Task: estimate the PET-OMat-S (machine-learned potential) result for Au_V (12-fold site) in V₃B₂ (P4/mbm, No. 127) (1 out of 18).
Answer: substitution energy 1.94 eV

Q: What does rVV10 give for PtSSe (C2/m, No. 12) (remark: doubtful: it relaxed to a cell whose proportions differ from the given one's by over 8%)?
A: The density of states within about 0.4 eV of the Fermi level is 0.187 states/eV per atom.

Q: What does r2SCAN give for Ag_Mg in AlB2-type magnesium diboride (1 out of 24)?
A: The lattice constant a is 3.071 Å, the lattice constant c is 3.516 Å, the mean distance from the doped site to its 12 nearest neighbours is 2.534 Å and the change in volume per atom is 0.308 %.

Task: estimate the PET-MAD-S 1.6 (machine-learned potential) result for Pb_Mg in MgC₂ (magnesium dicarbide) (P4₂/mnm, No. 136) (1 out of 16).
Answer: substitution energy 3.71 eV

Task: estimate the HSE06 result for Sn_Si (site 3 of 3) in SrSiO₃ (strontium metasilicate) (P1̄, No. 2) (1 out of 6).
Answer: lattice constant a 7.013 Å, lattice constant b 7.049 Å, lattice constant c 10.03 Å, mean distance from the doped site to its 4 nearest neighbours 1.936 Å and change in volume per atom 3.335 %

Q: What does HSE06 give for Ba2GeBi2 (C2/m) (remark: doubtful: it includes the strain energy of another functional's geometry)?
A: The formation energy is -0.76 eV/atom.

Q: What does BEEF-vdW give for Sr₂IrO₃ (Immm, No. 71)?
A: The density of states within about 0.2 eV of the Fermi level is 0.272 states/eV per atom.

Task: estimate the PBEsol+SOC result for S_Cl (2-fold site) in K₂NaIrCl₆ (I4/m, No. 87) (1 out of 18).
Answer: net spin moment of the cell 0.982 μB, largest spin moment on one atom 0.316 μB and largest orbital moment on one atom, in size 0.283 μB

Q: What does r²SCAN+D3(BJ) give for a two-dimensional (2D) nanosheet of AuAlClBr₃ (P1, No. 1) (2 ML)?
A: The computed band gap is 2.85 eV.

Q: What does TM give for SmOBr (samarium oxide bromide) (P4/nmm, No. 129)?
A: The net magnetic moment is 1.67 μB/atom.

Task: estimate the B3LYP result for As_P in MgCrP₂O₇ (C2, No. 5) (with 25% arsenic).
Answer: computed widest gap near the Fermi level 3.830 eV, computed gap between filled and empty levels 3.830 eV, net spin moment of the cell 8 μB and largest spin moment on one atom 3.373 μB

Task: estimate the AM05 result for Cuᵢ⁰ in SrPbSe₂ (R3̄m, No. 166) (28 atoms per supercell).
Answer: computed widest gap near the Fermi level 1.512 eV and computed gap between filled and empty levels 0.000 eV

Task: estimate the OFR2 result for ZrTiTeSe₂S (P2/m, No. 10).
Answer: density of states within about 0.4 eV of the Fermi level 0.291 states/eV per atom

Task: estimate the SevenNet-l3i5 (machine-learned potential) result for the (100) face of Ir₈Pt (I4/mmm, No. 139) (slab thickness = 12.2 Å).
Answer: surface energy 2.50 J/m2

Task: estimate the r2SCAN result for the (100) face of ZrNbN (P4/nmm, No. 129) (slab thickness = 8.2 Å).
Answer: surface energy 2.41 J/m2

Q: What does r2SCAN give for the (112̄0) face of MgCd₄Se₂Te₃ (R3m, No. 160) (slab thickness = 6.7 Å)?
A: The computed band gap is 2.00 eV.